Computed values

Compound	Space group	Case	Functional	Remark	Result
InGaZnO4 (space group R3m) doped with 3.1×10²¹ cm⁻³ W on 25% of the In sites	-	non-SOC calculation, crystal with distinct Ga and Zn layers, ordered array of charge-neutral dopants, undoped lattice constants from r2SCAN	HSE06 on r2SCAN geometries	this method missed its lab check; dopant states pin the Fermi level, so the carrier count is an estimate	calculated dopant-induced band-gap change ΔE_g between host-derived band edges 0.298 eV
the reaction W(CH2)(CH3)5* → W(CH3)5* + CH2* on W(110)	-	-	harmonic transition-state theory on r2SCAN+rVV10//rev-vdW-DF2	the same calculation in rev-vdW-DF2 missed its lab check on barriers; a lower path, on which other bonds change too, may exist; a reactant or product has no intact minimum	base-10 logarithm of the per-site reverse rate constant in s⁻¹ at 300 °C and unit coverages -2.1
bulk Rh crystal	Fm-3m	etch reaction Rh(s) + 2 HCl(g) + 2 CO(g) → RhCl2(CO)2(g) + H2(g)	rev-vdW-DF2//r2SCAN+rVV10	only r2SCAN+rVV10 has a lab check's verdict	overall reaction energy per atom removed -0.38 eV
bare Ru(0001) slab	-	surface Ru atom (bonded to 9 Ru, and to O of the adsorbate; level with the adsorbate-free surface's top heavy atom) beside reacted MoOCl4 (split into ClMoO (on Ru) and 3 × Cl (on Ru)), adsorption density 0.99 nm⁻²	r2SCAN ΔSCF on r2SCAN+rVV10 geometries	its lab check passed, but had no case like this; other products may be lower	Fermi-referenced Ru 3d5/2 XPS binding energy calibrated to a single measured peak 279.93 eV; Ru 3d5/2 CLS relative to the substrate component -0.06 eV; ΔBE_initial(Ru 3d5/2) vs. substrate peak -0.01 eV; core-hole screening contribution to the Ru 3d5/2 BE shift relative to the substrate signal -0.05 eV